Simulation summary

We ran DFT (PBEsol) on Ta2Mg2O7 [Fd-3m] and found that its volume is 12.0 Å³/atom.
When Co3Cu [P-6m2] (+0.8% biaxial strain in the (0001) plane) is calculated with DFT (PBEsol), the volume is 10.7 Å³/atom.